crystal  system  functional  remark  result
gaseous V(NEtMe)  name: (ethylmethylamido)vanadium  binary-encounter-Bethe (BEB) theory on G0W0 levels//ωB97X-D3(BJ)  not checked against measurements  total electron-impact ionization cross section at 8 eV 0.470 Å²; total electron-impact ionization cross section at 10 eV 1.53 Å²; total electron-impact ionization cross section at 12 eV 2.57 Å²; total electron-impact ionization cross section at 15 eV 4.50 Å²; total electron-impact ionization cross section at 20 eV 8.10 Å²; total electron-impact ionization cross section at 30 eV 12.9 Å²
gaseous TeMe(NEt2)  name: (diethylamido)(methyl)tellurium  binary-encounter-Bethe (BEB) theory on Hartree-Fock orbitals with an ωB97M-V threshold  not checked against measurements  total electron-impact ionization cross section at 8 eV 0.111 Å²; total electron-impact ionization cross section at 10 eV 0.927 Å²; total electron-impact ionization cross section at 12 eV 2.01 Å²; total electron-impact ionization cross section at 15 eV 4.08 Å²; total electron-impact ionization cross section at 20 eV 8.61 Å²; total electron-impact ionization cross section at 30 eV 15.1 Å²
gaseous TiCpMe2  name: (cyclopentadienyl)dimethyltitanium  binary-encounter-Bethe (BEB) theory on G0W0 levels//ωB97X-D3(BJ)  not checked against measurements  total electron-impact ionization cross section at 8 eV 0.0556 Å²; total electron-impact ionization cross section at 10 eV 0.657 Å²; total electron-impact ionization cross section at 12 eV 1.98 Å²; total electron-impact ionization cross section at 15 eV 4.65 Å²; total electron-impact ionization cross section at 20 eV 9.73 Å²; total electron-impact ionization cross section at 30 eV 16.9 Å²
gaseous Cr(CO)4  name: tetracarbonylchromium  binary-encounter-Bethe (BEB) theory on Hartree-Fock orbitals with an ωB97M-V threshold  not checked against measurements; its ionization threshold is unsure  total electron-impact ionization cross section at 8 eV 0.0207 Å²; total electron-impact ionization cross section at 10 eV 0.371 Å²
gaseous Rh(thd)  name: (2,2,6,6-tetramethyl-3,5-heptanedionato)rhodium  binary-encounter-Bethe (BEB) theory on G0W0 levels//ωB97X-D3(BJ)  not checked against measurements; a ground state's spin is unsure; spin-contaminated  total electron-impact ionization cross section at 8 eV 0.288 Å²; total electron-impact ionization cross section at 10 eV 1.64 Å²; total electron-impact ionization cross section at 12 eV 3.40 Å²; total electron-impact ionization cross section at 15 eV 7.82 Å²; total electron-impact ionization cross section at 20 eV 16.9 Å²; total electron-impact ionization cross section at 30 eV 29.6 Å²
gaseous Zr(MeCp)  name: (methylcyclopentadienyl)zirconium  binary-encounter-Bethe (BEB) theory on G0W0 levels//ωB97X-D3(BJ)  not checked against measurements; a ground state's spin is unsure  total electron-impact ionization cross section at 8 eV 2.29 Å²; total electron-impact ionization cross section at 10 eV 4.25 Å²; total electron-impact ionization cross section at 12 eV 6.10 Å²; total electron-impact ionization cross section at 15 eV 9.00 Å²; total electron-impact ionization cross section at 20 eV 13.6 Å²; total electron-impact ionization cross section at 30 eV 19.3 Å²
gaseous LaH(NEtMe)2  name: bis(ethylmethylamido)hydridolanthanum  binary-encounter-Bethe (BEB) theory on G0W0 levels//ωB97X-D3(BJ)  not checked against measurements  total electron-impact ionization cross section at 8 eV 0.0864 Å²; total electron-impact ionization cross section at 10 eV 1.56 Å²; total electron-impact ionization cross section at 12 eV 3.41 Å²; total electron-impact ionization cross section at 15 eV 6.83 Å²; total electron-impact ionization cross section at 20 eV 13.5 Å²; total electron-impact ionization cross section at 30 eV 22.6 Å²
gaseous W(CO)4(NMe3)  name: tetracarbonyl(trimethylamine)tungsten  binary-encounter-Bethe (BEB) theory on Hartree-Fock orbitals with an ωB97M-V threshold  not checked against measurements  total electron-impact ionization cross section at 8 eV 0.274 Å²; total electron-impact ionization cross section at 10 eV 1.60 Å²; total electron-impact ionization cross section at 12 eV 2.80 Å²; total electron-impact ionization cross section at 15 eV 4.36 Å²; total electron-impact ionization cross section at 20 eV 8.53 Å²; total electron-impact ionization cross section at 30 eV 16.5 Å²